Calculated properties

At the r2SCAN level, an O atom (bonded to 3 In and 1 Ga; 3.56 Å from the defect) at an O vacancy holding one H (charge -1; as H on metal; the missing O was bonded to 1 In, 1 Ga and 1 Zn; nearest metals In at 1.5 Å, Ga at 1.6 Å, Ga at 2.6 Å, Ga at 3.5 Å and Ga at 3.6 Å) in amorphous InGaZnO4 (remark: such values missed their lab check; a learned potential made the glass; the structure isn't a minimum in HSE06; metals trap two of the electrons, and in HSE06 such forms are almost never as stable as charge +1) shows a ¹⁷O C_Q of -2.30 MHz and an asymmetry parameter η of the electric field gradient tensor of 0.85.